Simulation summary

TiV3O6 [R3]
functional: DFT-r2SCAN
ΔEf: -2.8 eV/atom

Au3Al2 [I4/mmm]
functional: PET-OMAD-S (machine-learned potential)
lowest optical phonon frequency at Γ (imaginary shown as negative): 31.95 1/cm

Ba2HfTiRh2P4 [C222]
functional: SevenNet-l3i5 (machine-learned potential)
VRH shear modulus G: 26.63 GPa
isotropic Young's modulus in the Voigt–Reuss–Hill (VRH) scheme: 71.54 GPa
highest Γ-point phonon frequency of the simulation cell: 330.4 1/cm
alloy formation enthalpy from the I-4m2 parent compounds BaTiRhP2 and BaHfRhP2: -8.244 meV/atom
ν_VRH: 0.343
aggregate compressional wave velocity VP: 4.195 km s⁻¹

Be2PN3 [Cmc21], at p = 2.5 GPa
functional: MACE-MPA-0 (machine-learned potential)
cell volume per atom: 8 A^3/atom

NbRuRhGa [F-43m]
functional: DFT-PBEsol
lowest optical phonon frequency at Γ (imaginary shown as negative): 148.8 1/cm

NbP [I41md]
functional: PBEsol+DMFT
largest long-lived d-shell local moment in the paramagnetic state: 0.000 Bohr magnetons
max. instantaneous d moment: 1.716 Bohr magnetons
m*/m_band: 1.078

CuAgAl2Se4 [I-4]
functional: DFT-HSE06
computed electronic band gap: 2.2 eV

CsCl-type CsBr [Pm-3m]
functional: DFT-r2SCAN
bulk elastic modulus: 16 GPa
measured: bulk modulus = 15.6 GPa (adiabatic)